Simulation summary

1. isolated GaN(110) slab of 12 cation planes built from the B1 (Fm-3m) phase, unpassivated: r2SCAN+rVV10 (remark: not checked against measurements; it may have no barrier to the lower form; only metastable) surface stress along the cell's 2.98 Å edge (positive if tensile) -14.85 N/m, surface stress perpendicular to the cell's 2.98 Å edge (positive if tensile) -8.43 N/m, magnitude of the shear surface stress along the cell's 2.98 Å edge 2.13 N/m